DFT results

Q: What does r2SCAN meta-GGA give for CuInP$_2$Se$_6$ monolayer, CuInP$_2$S$_6$ structure type (biaxially strained by +4%, optimized starting from a polar structure, up-polarized) (remark: not checked against measurements)?
A: The VB edge position relative to E$_{vac}$ on the upper side is -5.803 eV and the conduction band edge with respect to the vacuum level above the slab is -4.818 eV.

Task: estimate the optB86b-vdW result for a bilayer of GaSe-type GaInSe2 (Se-Ga-In-Se from the bottom) on GaSe-type GaInSe2 (Se-In-Ga-Se from the bottom) in AbbA CbbC stacking (sites lettered from the bottom, anions in capitals) (remark: not checked against measurements).
Answer: VB edge position relative to E$_{vac}$ on the upper side -5.827 eV and conduction band edge with respect to the vacuum level above the slab -4.846 eV

Task: estimate the r2SCAN+rVV10 result for a bilayer of GaSe-type GaInS2 (S-Ga-In-S from the bottom) on ZrS2 in AbC BaaB stacking (sites labeled bottom to top, uppercase for anions and lowercase for cations, strained to the same lattice parameter) (remark: not checked against measurements).
Answer: E$_{VBM}$ relative to the top-surface vacuum level, at k = Γ + 0.21(K − Γ) -6.777 eV, fraction of the VBM probability density in layer 1 from the bottom 12 %, fraction of the VBM probability density in layer 2 from the bottom 88 %, CBM at M vs. vacuum (top surface) -5.710 eV, fraction of the CBM state localized on layer 1 from the bottom 99 % and fraction of the CBM state localized on layer 2 from the bottom 1 %

Task: estimate the HSE06 on r2SCAN+rVV10 geometries result for a bilayer of BiTeCl (Te-Bi-Cl from the bottom) in AbC AbC stacking (stacking listed bottom to top, anions in uppercase) (remark: not checked against measurements).
Answer: E$_{VBM}$ relative to the top-surface vacuum level, at k = Γ + 0.28(K − Γ) -7.373 eV, fraction of the VBM probability density in layer 1 from the bottom 3 %, fraction of the VBM probability density in layer 2 from the bottom 97 %, conduction band minimum at Γ relative to the top vacuum level -5.927 eV, fraction of the CBM state localized on layer 1 from the bottom 95 % and fraction of the CBM state localized on layer 2 from the bottom 5 %

Task: estimate the PBEsol with spin-orbit coupling result for α-In$_2$Se$_3$-type Ga$_2$Se$_2$Te QL, atomic order Se-Ga-Se-Ga-Te (bottom first) (polar form = fourfold metal below, reversed form = fourfold metal above, evaluated at the polar form's lattice) (remark: not checked against measurements).
Answer: VB edge position at Γ relative to E$_{vac}$ on the upper side -4.545 eV and lowest conduction-band energy referred to the vacuum above (at 0.92 of the way from the zone centre to M) -3.630 eV

Task: estimate the GGA-PBEsol result for single-layer α-In$_2$Se$_3$-structured In$_2$SSe$_2$ with atomic planes S/In/Se/In/Se from the bottom up (relaxed from a polar start, tetrahedral metal below and octahedral metal above) (remark: not checked against measurements; another form is lower than the polar one).
Answer: VB edge position relative to E$_{vac}$ on the upper side -6.237 eV and conduction band edge with respect to the vacuum level above the slab -5.737 eV

Q: What does HSE06 on r2SCAN+rVV10 geometries give for AbA BcB-stacked Janus bilayer WSSe (Se-W-S/S-W-Se) (at 1 GPa vertical pressure, sites listed from the bottom up, capitals for anions) (remark: not checked against measurements)?
A: The VB edge position at Γ relative to E$_{vac}$ on the upper side is -4.887 eV, the fraction of the VBM probability density in layer 1 from the bottom is 47 %, the fraction of the VBM probability density in layer 2 from the bottom is 53 %, the E$_{CBM}$(K) − E$_{vac}$ (top side) is -3.350 eV, the fraction of the CBM state localized on layer 1 from the bottom is 100 % and the fraction of the CBM state localized on layer 2 from the bottom is 0.00 %.

Task: estimate the rev-vdW-DF2 result for a bilayer of GaSe-type GaInSe2 (Se-In-Ga-Se from the bottom) on ZrSe2 in AbC AbbA stacking (sites lettered from the bottom, anions in capitals, strained to a common lattice) (remark: not checked against measurements).
Answer: VB edge position relative to E$_{vac}$ on the upper side -5.613 eV and conduction band edge with respect to the vacuum level above the slab -5.017 eV

Task: estimate the DFT-LDA result for a bilayer of α-In2Se3-type In2S3 (fourfold side down) on α-In2Se3-type In2S3 (fourfold side up) in AcBbA BcCaB stacking (under a vertical pressure of 2 GPa, sites lettered from the bottom, anions in capitals) (remark: not checked against measurements; a layer's own planes slip at some shifts, so it may keep its form only by symmetry).
Answer: VB edge position relative to E$_{vac}$ on the upper side -7.185 eV and conduction band edge with respect to the vacuum level above the slab -6.247 eV

Q: What does r2SCAN+rVV10 give for a bilayer of H-MoSeTe (Te-Mo-Se from the bottom) on H-MoSeTe (Se-Mo-Te from the bottom) in AbA BaB stacking (stacking listed bottom to top, anions in uppercase) (remark: not checked against measurements)?
A: The E$_{VBM}$(K) − E$_{vac}$ (top side) is -5.700 eV, the fraction of the VBM probability density in layer 1 from the bottom is 50 %, the fraction of the VBM probability density in layer 2 from the bottom is 50 %, the energy of the conduction band bottom at 0.58 of the Γ-to-K line with the top-side vacuum level set to zero is -4.451 eV, the fraction of the CBM state localized on layer 1 from the bottom is 50 % and the fraction of the CBM state localized on layer 2 from the bottom is 50 %.

Task: estimate the rev-vdW-DF2 result for a bilayer of GaSe-type Ga2SeTe (Te-Ga-Ga-Se from the bottom) on ZrSe2 in AbC BccB stacking (sites labeled bottom to top, uppercase for anions and lowercase for cations, strained to the same lattice parameter) (remark: not checked against measurements; rough, as the gap is nearly or fully closed).
Answer: VB edge position relative to E$_{vac}$ on the upper side -5.289 eV and conduction band edge with respect to the vacuum level above the slab -5.301 eV

Task: estimate the DFT-LDA result for a bilayer of GaSe-type Ga2SSe (Se-Ga-Ga-S from the bottom) on HfS2 in AbC AccA stacking (sites labeled bottom to top, uppercase for anions and lowercase for cations, strained to the same lattice parameter) (remark: not checked against measurements).
Answer: VB edge position relative to E$_{vac}$ on the upper side -6.198 eV and conduction band edge with respect to the vacuum level above the slab -5.549 eV

Q: What does DFT-LDA give for GaInTe$_3$ quintuple layer of α-In$_2$Se$_3$ type (Te-In-Te-Ga-Te from the top) (relaxed from a polar start, tetrahedral metal below and octahedral metal above) (remark: not checked against measurements)?
A: The VB edge position relative to E$_{vac}$ on the upper side is -5.428 eV and the conduction band edge with respect to the vacuum level above the slab is -5.268 eV.

Q: What does DFT-LDA give for a bilayer of GaSe-type GaInS2 (S-Ga-In-S from the bottom) on SnSe2 in AbC AccA stacking (sites labeled bottom to top, uppercase for anions and lowercase for cations, strained to the same lattice parameter) (remark: not checked against measurements)?
A: The VB edge position relative to E$_{vac}$ on the upper side is -6.241 eV and the conduction band edge with respect to the vacuum level above the slab is -5.630 eV.

Task: estimate the r2SCAN+rVV10 result for a bilayer of GaSe-type GaInS2 (S-Ga-In-S from the bottom) on SnS2 in AbC BccB stacking (sites labeled bottom to top, uppercase for anions and lowercase for cations, strained to the same lattice parameter) (remark: not checked against measurements).
Answer: E$_{VBM}$ relative to the top-surface vacuum level, at k = Γ + 0.28(K − Γ) -6.806 eV, fraction of the VBM probability density in layer 1 from the bottom 8 %, fraction of the VBM probability density in layer 2 from the bottom 92 %, CBM at M vs. vacuum (top surface) -5.631 eV, fraction of the CBM state localized on layer 1 from the bottom 98 % and fraction of the CBM state localized on layer 2 from the bottom 2 %

Q: What does r2SCAN+rVV10 give for a bilayer of boron phosphide on WSSe (S-W-Se from the bottom) in AbA Cb stacking (sites labeled bottom to top, uppercase for anions and lowercase for cations, strained to the same lattice parameter) (remark: not checked against measurements)?
A: The E$_{VBM}$(K) − E$_{vac}$ (top side) is -5.058 eV, the fraction of the VBM probability density in layer 1 from the bottom is 83 %, the fraction of the VBM probability density in layer 2 from the bottom is 17 %, the E$_{CBM}$(K) − E$_{vac}$ (top side) is -4.276 eV, the fraction of the CBM state localized on layer 1 from the bottom is 2 % and the fraction of the CBM state localized on layer 2 from the bottom is 98 %.